Computed values

crystal & space group & method & linear thermal expansion at 300 K in dynamics under a potential corrected by DFT [10⁻⁶/K] \\
\hline
rhombohedral MnPd3O8 & R-3m & PET-OMat corrected by r²SCAN, by classical dynamics at 300 K & 6.6 \\
HfGeO4 & I41/a & PET-MAD corrected by r²SCAN, by classical dynamics at 300 K & 6.7 \\
cubic ZrVF6 & Fm-3m & PET-OMat corrected by r²SCAN, by classical dynamics at 300 K & -5.3 \\
cubic HfVF6 & Fm-3m & PET-OMat corrected by r²SCAN, by classical dynamics at 300 K & -4.5 \\